Calculated properties

crystal & space group & method & remark & result \\
\hline
Si$_{3}$Ge(210) [diamond structure (310)]/MgMoO$_{4}$(110) interface & - & r2SCAN+rVV10 & - & work of separation 0.65 J/m²; interface dipole 1.54 eV \\
3R-molybdenum diselenide & R3m, No. 160 & DFT-r2SCAN & signs depend on the cell's orientation & second-harmonic coefficient (d22) 2.54 pm/V \\